Relaxed structures from a DFT study of interstitial K in InAl7N8 (Cm)

They can include metastable forms and reference structures, such as a clean host or a free molecule. Learned potentials proposed many of the starting structures, and made any amorphous part.

A periodic cell (Al28In4KN32, charge +1), relaxed in HSE06:
65
Lattice="-5.0701 6.3149 5.4776 5.0701 6.3149 -5.4776 -5.1002 6.3149 -5.4806" pbc="T T T"
Al -0.146 11.108 -8.15
N -0.711 9.472 -7.431
Al -2.61 9.472 -7.26
Al -2.528 12.682 -7.266
N -0.614 12.669 -7.259
N 1.901 6.402 -5.481
In 0.021 9.472 -5.472
N 2.118 9.472 -5.476
In -5.087 12.713 -5.451
In -5.087 18.861 -5.451
Al 0.012 6.391 -5.441
Al -5.117 9.472 -5.43
N -3.166 9.472 -5.428
Al 0.012 12.553 -5.441
N -2.961 12.68 -5.438
N -0.675 7.811 -4.454
Al -2.547 7.882 -4.541
Al 2.56 7.917 -4.526
N -5.736 7.966 -4.508
N -5.736 10.979 -4.508
Al -2.547 11.062 -4.541
N -0.675 11.133 -4.454
Al -2.229 14.123 -4.507
N -6.031 14.249 -4.406
K -4.214 15.787 -4.405
N -6.031 17.325 -4.406
N -3.177 4.729 -2.763
Al -5.077 7.877 -2.78
N -3.191 7.854 -2.753
Al -5.077 11.067 -2.781
N -3.191 11.091 -2.753
N -3.177 14.215 -2.763
Al -0.033 7.9 -2.699
N 1.905 7.91 -2.703
Al -0.034 11.044 -2.699
Al -5.216 14.151 -2.673
Al 0.018 4.772 -2.614
N 1.895 4.777 -2.589
N -5.628 9.472 -2.099
Al -2.68 9.472 -1.984
N -0.71 6.341 -1.919
Al -7.518 9.472 -1.864
N -0.71 12.603 -1.919
Al -2.497 3.157 -1.82
N -0.587 3.157 -1.802
Al -2.593 6.297 -1.828
N -0.724 9.472 -1.802
Al -7.599 12.577 -1.788
N -5.684 12.59 -1.781
Al -2.593 12.647 -1.828
In -5.174 9.472 -0.057
N -3.169 6.227 -0.004
N -7.378 9.472 -0.005
N -3.004 9.472 -0.014
Al -1.178 9.472 0.008
N -8.031 12.579 0.039
Al -2.51 4.713 0.952
Al -2.804 7.756 1.041
Al -7.299 11.136 0.97
Al -2.804 11.189 1.04
N -5.447 7.709 1.072
N -5.447 11.236 1.072
N -3.165 4.719 2.775
Al -5.052 7.858 2.863
N -3.175 7.853 2.889

A periodic cell (Al28In4KN32, net moment 1 μB), relaxed in HSE06 with forces of up to 0.10 eV/Å left:
65
Lattice="-5.0701 6.3149 5.4776 5.0701 6.3149 -5.4776 -5.1002 6.3149 -5.4806" pbc="T T T"
Al -0.054 11.071 -8.207
N -0.718 9.487 -7.469
Al -2.6 9.469 -7.372
Al -2.585 12.612 -7.303
N -0.722 12.629 -7.349
Al -2.759 15.711 -7.038
Al -0.121 6.286 -5.454
In -5.023 6.487 -5.495
Al -4.947 9.325 -5.517
N -3.027 9.522 -5.534
In 0.022 9.507 -5.501
In -5.092 12.594 -5.468
N -2.991 12.657 -5.452
Al -0.214 12.816 -5.521
N 2.121 9.297 -5.394
N -3.272 15.772 -5.287
Al -2.513 7.913 -4.656
Al 2.346 7.684 -4.534
N -0.635 7.801 -4.486
Al -2.484 11.075 -4.545
N -0.572 11.24 -4.504
N -5.823 14.299 -4.494
N -5.733 17.377 -4.488
N -5.508 10.808 -4.436
Al -2.619 14.219 -4.425
N -5.989 8.111 -4.299
N -3.208 8.039 -2.93
Al -0.069 4.756 -2.717
N 1.855 4.76 -2.729
Al -5.097 7.893 -2.659
Al -0.076 7.882 -2.711
N 1.831 7.874 -2.66
Al 0.016 11.048 -2.72
Al -4.964 11.074 -2.682
N -3.108 11.064 -2.733
Al -5.136 14.23 -2.735
N -3.208 4.765 -2.627
N -3.23 14.224 -2.648
Al -2.698 6.508 -1.963
N -5.886 9.502 -1.969
N -0.714 12.595 -1.964
N -0.79 6.327 -1.923
Al -2.501 9.503 -1.86
N -5.66 12.62 -1.853
Al -2.501 3.141 -1.752
N -0.595 3.175 -1.807
N -0.594 9.47 -1.812
Al -7.57 12.555 -1.847
Al -2.584 12.628 -1.815
N -3.582 7.129 -0.433
In -5.042 9.462 0.005
N -2.945 9.681 -0.038
N -7.944 12.572 -0.014
N -3.243 12.557 -0.014
Al -0.108 9.518 0.068
K -2.771 5.331 0.611
Al -2.61 8.094 0.851
Al -7.637 11.046 1.021
N -5.765 11.134 1.022
Al -2.516 11.131 0.963
N -5.855 7.881 1.074
Al -1.783 3.43 1.692
N -3.167 7.84 2.69
Al -5.099 7.872 2.788
N -3.119 4.577 2.897

A periodic cell (Al28In4KN32, charge -1), relaxed in HSE06:
65
Lattice="-5.0701 6.3149 5.4776 5.0701 6.3149 -5.4776 -5.1002 6.3149 -5.4806" pbc="T T T"
Al 0.001 10.979 -8.273
N -0.719 9.445 -7.486
N -0.488 12.585 -7.455
Al -2.598 9.484 -7.27
Al -2.38 12.671 -7.342
K -4.146 14.574 -5.876
Al 0.006 6.381 -5.455
N 1.917 6.38 -5.475
N 2.01 9.426 -5.53
In -0.069 9.483 -5.522
Al -0.249 12.596 -5.473
N -2.267 12.828 -5.52
In -5.058 18.825 -5.474
N -2.957 6.293 -5.431
Al -5.144 9.462 -5.403
N -3.171 9.494 -5.433
In -5.213 12.306 -5.303
Al -2.556 7.906 -4.552
Al -2.627 11.213 -4.6
N -0.692 7.804 -4.501
N -5.731 7.918 -4.531
Al 2.557 7.936 -4.549
N -5.89 17.23 -4.464
N -0.677 11.088 -4.407
Al -2.091 14.277 -4.415
N -6.071 10.67 -4.315
N -3.153 4.702 -2.756
Al -5.041 7.855 -2.809
N -3.17 7.877 -2.764
Al -0.115 7.867 -2.769
Al -5.078 11.057 -2.792
Al -5.16 14.177 -2.816
N -3.158 14.245 -2.805
N 1.919 7.937 -2.728
Al -0.084 11.033 -2.674
N -3.193 11.099 -2.746
Al 0.017 4.822 -2.586
N 1.919 4.792 -2.63
N -5.557 9.436 -2.022
Al -2.672 9.492 -1.972
N -0.767 6.359 -1.873
Al -7.421 9.55 -1.907
N -0.737 12.627 -1.922
Al -2.524 3.163 -1.838
N -0.599 3.184 -1.773
Al -2.653 6.297 -1.8
N -0.766 9.451 -1.814
Al -7.575 12.601 -1.775
N -5.658 12.606 -1.805
Al -2.617 12.66 -1.847
N -3.296 6.213 -0.003
N -2.978 9.511 -0.008
N -7.428 9.566 0.038
In -5.143 9.579 -0.001
Al -1.138 9.413 0.073
Al -2.74 4.67 0.969
Al -2.907 7.743 1.046
Al -7.413 11.117 1.004
Al -2.695 11.174 1.022
N -5.292 7.832 1.132
N -1.001 7.861 1.05
N -5.519 11.297 1.116
N -3.234 4.744 2.849
Al -5.021 7.888 2.928
N -3.167 7.858 2.939

A periodic cell (Al28In4KN32, net moment 1 μB), relaxed in HSE06 with forces of up to 0.11 eV/Å left:
65
Lattice="-5.0701 6.3149 5.4776 5.0701 6.3149 -5.4776 -5.1002 6.3149 -5.4806" pbc="T T T"
Al -0.173 11.107 -8.162
N -0.708 9.469 -7.409
Al -2.612 9.478 -7.259
Al -2.532 12.683 -7.251
N -0.618 12.665 -7.245
N -2.747 6.35 -5.455
N 1.848 6.404 -5.484
In 0.045 9.494 -5.459
N 2.139 9.461 -5.479
In -5.009 18.731 -5.464
Al -0.058 6.41 -5.444
Al -5.113 9.437 -5.435
N -3.158 9.487 -5.423
Al 0.007 12.547 -5.429
In -5.091 12.711 -5.446
N -2.961 12.69 -5.422
N -5.719 7.901 -4.547
Al -2.504 7.919 -4.532
Al 2.572 7.886 -4.539
N -5.727 10.959 -4.526
Al -2.541 11.069 -4.528
Al -2.229 14.131 -4.49
K -4.236 15.815 -4.467
N -0.634 7.858 -4.417
N -0.67 11.137 -4.423
N -6.044 14.249 -4.409
N -3.175 4.726 -2.767
N -3.199 7.849 -2.761
Al -5.084 7.856 -2.81
Al -5.075 11.057 -2.797
N -3.192 14.232 -2.77
Al -0.023 7.915 -2.675
N 1.916 7.91 -2.694
N -3.196 11.083 -2.75
Al -5.205 14.167 -2.689
Al -0.007 4.771 -2.596
Al -0.031 11.059 -2.638
N 1.854 4.789 -2.541
N -5.641 9.459 -2.127
Al -2.691 9.461 -1.984
N -0.722 6.35 -1.913
Al -7.525 9.483 -1.867
N -0.757 12.633 -1.924
Al -2.503 3.158 -1.828
N -0.597 3.154 -1.801
Al -2.605 6.299 -1.834
N -0.75 9.465 -1.78
Al -7.569 12.593 -1.801
N -5.654 12.591 -1.828
Al -2.619 12.653 -1.817
In -5.19 9.462 -0.077
N -3.173 6.22 -0.006
N -3.041 9.446 -0.034
N -7.366 9.466 -0.005
Al -1.223 9.499 0.037
Al -2.5 4.705 0.943
Al -2.821 7.755 1.036
Al -7.305 11.152 0.951
N -5.444 7.707 1.074
N -1.066 10.977 1.15
N -5.426 11.224 1.079
Al -2.903 11.189 1.063
N -3.148 4.731 2.757
Al -5.064 7.855 2.873
N -3.183 7.861 2.883

A periodic cell (Al28In4KN32, charge +1), relaxed in DD-RSH-CAM:
65
Lattice="-5.0701 6.3149 5.4776 5.0701 6.3149 -5.4776 -5.1002 6.3149 -5.4806" pbc="T T T"
Al -0.149 11.105 -8.151
N -0.715 9.472 -7.432
Al -2.613 9.472 -7.263
Al -2.527 12.681 -7.264
N -0.613 12.666 -7.26
N 1.902 6.401 -5.479
In 0.017 9.472 -5.472
N 2.118 9.472 -5.476
In -5.092 12.708 -5.452
In -5.092 18.866 -5.452
Al 0.013 6.389 -5.439
Al -5.117 9.472 -5.428
N -3.165 9.472 -5.428
Al 0.013 12.556 -5.439
N -2.96 12.679 -5.439
N -0.674 7.808 -4.453
Al -2.544 7.881 -4.541
Al 2.56 7.919 -4.526
N -5.737 7.97 -4.504
N -5.737 10.975 -4.504
Al -2.544 11.064 -4.541
N -0.674 11.136 -4.453
Al -2.231 14.122 -4.51
N -6.028 14.252 -4.407
K -4.212 15.787 -4.4
N -6.028 17.321 -4.407
N -3.175 4.729 -2.761
Al -5.077 7.88 -2.779
N -3.192 7.856 -2.754
Al -5.077 11.064 -2.779
N -3.192 11.088 -2.754
N -3.175 14.215 -2.761
Al -0.035 7.898 -2.7
N 1.906 7.911 -2.701
Al -0.035 11.046 -2.699
Al -5.219 14.153 -2.674
Al 0.017 4.774 -2.62
N 1.893 4.778 -2.593
N -5.626 9.472 -2.096
Al -2.679 9.472 -1.984
N -0.711 6.34 -1.922
Al -7.513 9.472 -1.862
N -0.711 12.605 -1.922
Al -2.494 3.157 -1.818
N -0.584 3.157 -1.803
Al -2.594 6.298 -1.829
N -0.729 9.472 -1.804
Al -7.598 12.578 -1.787
N -5.684 12.593 -1.783
Al -2.594 12.646 -1.829
In -5.176 9.472 -0.052
N -3.169 6.228 -0.001
N -7.376 9.472 -0.004
N -3 9.472 -0.013
Al -1.179 9.472 0.008
N -8.03 12.58 0.038
Al -2.51 4.71 0.952
Al -2.795 7.754 1.041
Al -7.301 11.137 0.967
Al -2.795 11.19 1.041
N -5.454 7.707 1.07
N -5.454 11.238 1.07
N -3.164 4.719 2.776
Al -5.053 7.856 2.857
N -3.177 7.851 2.885

A periodic cell (Al28In4KN32, net moment 1 μB), relaxed in DD-RSH-CAM with forces of up to 0.14 eV/Å left:
65
Lattice="-5.0701 6.3149 5.4776 5.0701 6.3149 -5.4776 -5.1002 6.3149 -5.4806" pbc="T T T"
Al -0.056 11.07 -8.207
N -0.718 9.487 -7.469
Al -2.598 9.471 -7.369
Al -2.582 12.613 -7.302
N -0.721 12.631 -7.348
Al -2.759 15.713 -7.043
Al -0.119 6.287 -5.451
In -5.028 6.479 -5.494
Al -4.947 9.331 -5.518
N -3.026 9.521 -5.531
In 0.019 9.505 -5.498
In -5.092 12.596 -5.47
N -2.989 12.657 -5.452
Al -0.211 12.815 -5.52
N 2.122 9.293 -5.395
N -3.268 15.772 -5.293
Al -2.515 7.913 -4.649
Al 2.35 7.687 -4.535
N -0.638 7.798 -4.483
Al -2.484 11.078 -4.544
N -0.573 11.241 -4.502
N -5.822 14.302 -4.493
N -5.737 17.37 -4.485
N -5.508 10.807 -4.435
Al -2.615 14.219 -4.427
N -5.987 8.113 -4.302
N -3.21 8.038 -2.925
Al -0.069 4.759 -2.719
N 1.856 4.761 -2.728
Al -5.1 7.893 -2.664
Al -0.077 7.882 -2.712
N 1.83 7.873 -2.661
Al 0.014 11.05 -2.72
Al -4.965 11.075 -2.685
N -3.111 11.065 -2.731
Al -5.137 14.232 -2.735
N -3.23 14.223 -2.652
N -3.21 4.766 -2.63
Al -2.699 6.509 -1.96
N -5.885 9.501 -1.975
N -0.715 12.598 -1.966
N -0.791 6.328 -1.926
Al -2.501 9.505 -1.859
N -5.659 12.62 -1.851
Al -2.501 3.141 -1.753
N -0.595 3.177 -1.81
N -0.596 9.47 -1.813
Al -7.569 12.556 -1.842
Al -2.584 12.628 -1.817
N -3.58 7.124 -0.427
In -5.044 9.459 0.004
N -2.946 9.679 -0.036
N -7.948 12.575 -0.012
N -3.238 12.559 -0.011
Al -0.106 9.517 0.069
K -2.772 5.325 0.616
Al -2.609 8.095 0.85
Al -7.635 11.048 1.018
N -5.764 11.135 1.021
Al -2.518 11.127 0.961
N -5.854 7.877 1.073
Al -1.777 3.429 1.689
N -3.168 7.844 2.69
Al -5.1 7.872 2.786
N -3.12 4.579 2.901

A periodic cell (Al28In4KN32, charge -1), relaxed in DD-RSH-CAM:
65
Lattice="-5.0701 6.3149 5.4776 5.0701 6.3149 -5.4776 -5.1002 6.3149 -5.4806" pbc="T T T"
Al -0.003 10.98 -8.272
N -0.72 9.446 -7.486
N -0.488 12.587 -7.456
Al -2.599 9.481 -7.272
Al -2.376 12.668 -7.339
K -4.144 14.578 -5.879
Al 0.005 6.379 -5.452
N 1.915 6.38 -5.473
N 2.013 9.426 -5.528
In -0.069 9.481 -5.52
Al -0.249 12.595 -5.468
N -2.261 12.823 -5.519
In -5.063 18.831 -5.472
N -2.957 6.29 -5.43
Al -5.144 9.464 -5.403
N -3.168 9.49 -5.434
In -5.229 12.316 -5.31
Al -2.554 7.901 -4.551
Al -2.621 11.211 -4.597
N -0.692 7.801 -4.498
N -5.733 7.926 -4.528
Al 2.558 7.937 -4.548
N -5.894 17.232 -4.462
N -0.675 11.088 -4.405
Al -2.091 14.271 -4.417
N -6.066 10.678 -4.318
N -3.156 4.7 -2.758
Al -5.042 7.859 -2.808
N -3.174 7.879 -2.765
Al -0.119 7.865 -2.768
Al -5.077 11.058 -2.793
Al -5.162 14.179 -2.814
N -3.153 14.244 -2.802
N 1.922 7.935 -2.727
Al -0.083 11.034 -2.675
N -3.193 11.097 -2.745
Al 0.017 4.821 -2.591
N 1.919 4.792 -2.632
N -5.559 9.44 -2.025
Al -2.67 9.492 -1.972
N -0.773 6.355 -1.881
Al -7.419 9.549 -1.905
N -0.736 12.626 -1.923
Al -2.522 3.163 -1.836
N -0.598 3.183 -1.774
Al -2.657 6.296 -1.805
N -0.769 9.451 -1.813
Al -7.577 12.602 -1.772
N -5.661 12.608 -1.804
Al -2.615 12.658 -1.847
N -3.29 6.214 -0.001
N -2.975 9.512 -0.008
N -7.421 9.561 0.039
In -5.145 9.575 -0.001
Al -1.142 9.419 0.074
Al -2.735 4.667 0.97
Al -2.9 7.743 1.046
Al -7.412 11.113 1.002
Al -2.693 11.176 1.023
N -5.297 7.829 1.132
N -0.999 7.872 1.051
N -5.52 11.295 1.114
N -3.231 4.742 2.849
Al -5.021 7.886 2.922
N -3.169 7.856 2.936

A periodic cell (Al28In4KN32, net moment 1 μB), relaxed in DD-RSH-CAM with forces of up to 0.15 eV/Å left:
65
Lattice="-5.0701 6.3149 5.4776 5.0701 6.3149 -5.4776 -5.1002 6.3149 -5.4806" pbc="T T T"
Al -0.177 11.104 -8.162
N -0.712 9.468 -7.411
Al -2.615 9.478 -7.262
Al -2.532 12.681 -7.251
N -0.619 12.662 -7.246
N -2.752 6.348 -5.455
N 1.851 6.405 -5.483
In 0.041 9.492 -5.458
N 2.137 9.462 -5.478
In -5.019 18.747 -5.465
Al -0.055 6.408 -5.442
Al -5.114 9.44 -5.434
N -3.157 9.485 -5.424
Al 0.008 12.548 -5.428
In -5.096 12.706 -5.447
N -2.96 12.687 -5.423
N -5.723 7.911 -4.538
Al -2.504 7.916 -4.531
Al 2.57 7.89 -4.539
N -5.73 10.957 -4.52
Al -2.541 11.068 -4.528
Al -2.23 14.128 -4.492
K -4.231 15.813 -4.462
N -0.637 7.853 -4.419
N -0.671 11.14 -4.426
N -6.041 14.253 -4.41
N -6.158 17.291 -4.336
N -3.173 4.726 -2.765
Al -5.084 7.861 -2.805
N -3.2 7.851 -2.761
Al -5.075 11.055 -2.794
N -3.19 14.231 -2.768
Al -0.026 7.912 -2.679
N 1.915 7.91 -2.691
N -3.197 11.081 -2.75
Al -5.206 14.169 -2.689
Al -0.005 4.771 -2.601
Al -0.034 11.06 -2.643
N 1.854 4.789 -2.546
N -5.64 9.461 -2.12
Al -2.69 9.46 -1.983
N -0.723 6.347 -1.917
Al -7.522 9.482 -1.864
N -0.757 12.633 -1.929
Al -2.5 3.158 -1.825
N -0.595 3.154 -1.802
Al -2.605 6.3 -1.834
N -0.753 9.464 -1.783
Al -7.569 12.594 -1.799
N -5.655 12.594 -1.828
Al -2.618 12.651 -1.818
In -5.19 9.461 -0.071
N -3.173 6.221 -0.005
N -3.034 9.447 -0.032
N -7.361 9.465 -0.003
Al -1.22 9.499 0.037
Al -2.5 4.704 0.943
Al -7.305 11.151 0.949
Al -2.813 7.754 1.036
N -5.448 7.705 1.072
N -5.428 11.225 1.077
Al -2.892 11.192 1.062
N -3.147 4.731 2.758
Al -5.064 7.854 2.867
N -3.185 7.859 2.88
